Simulation summary

1. Ti5In2O2 (Imma): PBEsol density 6.00 g/cc, decomposition energy (negative if stable) 87 meV atom⁻¹, electronic density of states at the Fermi level N(EF) 0.65 per eV per atom